| compound | system | functional | remark | emission linewidth at 300 K for electron capture by the +2 charge state [eV] |
|---|---|---|---|---|
| fluorite CaF2 | interstitial Ru (Ru_i) | HSE | a lower state may be missing; this method missed its lab check on levels | 0.95 |